Simulation summary

## orthorhombic MoTiGe (space group Pnma), +2% uniaxial strain parallel to [010]
BLYP results
near-Fermi-level density of states (DOS, window half-width ≈ 0.4 eV): 0.562 states/eV per atom

## rhombohedral AlIn6P3As4 (space group R3m)
mBEEF results
near-Fermi-level density of states (DOS, window half-width ≈ 0.4 eV): 0.407 states/eV per atom

## trigonal AlBNSb (space group P3m1), at p = 6 GPa
r2SCAN+rVV10 results
near-Fermi-level density of states (DOS, window half-width ≈ 0.4 eV): 0.142 states/eV per atom

## trigonal NiCoIr2Si2 (space group P3m1)
DFT-r2SCAN results
near-Fermi-level density of states (DOS, window half-width ≈ 0.4 eV): 0.529 states/eV per atom